PtRhCr$_{4}$ in No. 216 was studied in DFT (PBEsol), where its atomic volume equals 12.1 Å³ per atom.